DFT results

Within HSE06, cesium tin triiodide (space group #62) (on the r2SCAN+rVV10 structure) (remark: it relaxed far from the starting structure) is found to have a calculated band gap of 1.08 eV.